DFT results

Formula & Case & Functional & Remark & Oxygen-17 quadrupolar coupling C_Q [MHz] \\
\hline
InGaZnO$_4$ in the amorphous phase & O atom (bonded to 3 In and 1 Ga; 3.34 Å from the defect) at interstitial H (charge +1; as a hydroxyl; nearest metals Ga at 2.3 Å, In at 2.7 Å, In at 2.8 Å, Ga at 2.8 Å and In at 3.0 Å) & HSE06 on r2SCAN geometries & such values missed their lab check; a learned potential made the glass & 2.41 \\